formula; symmetry; system; method; DOS within ~0.2 eV of EF [states/eV per atom]; energy difference ΔE with respect to the unstrained lattice [meV per atom]; ⟨σ∥⟩ (tension positive) [GPa]
VPtGeSi; Pm; +3% biaxial strain in (001), no Poisson relaxation; rev-vdW-DF2; 0.699; 26.51; 8.274